Ru self-diffusion (bulk) | PBEsol (remark: the same calculation in r2SCAN missed its lab check) | migration barrier of the Ru vacancy: 2.45 eV | migration barrier of the Ru self-interstitial: 0.19 eV